Calculations on Li3Zr4F19 [P-1] with r2SCAN shifted to the HSE06 gap yield a refractive index for 589 nm light polarised at an angle of 45° to the b-axis of 1.49, a n(589 nm) at 39° from c of 1.51 and an index of refraction at 29° to the a-axis for a wavelength of 589 nm of 1.52.